| compound | system | method | remark | quadrupole coupling constant C_Q of ¹¹⁵In [MHz] | η_Q |
|---|---|---|---|---|---|
| amorphous InGaZnO4 (cooled at 270 K/ps) | In atom (bonded to 5 O at 2.05 to 2.20 Å), defect-free, quenched sample 4 | r²SCAN | such values missed their lab check, which had only other elements; a learned potential made the glass | 275 | 0.72 |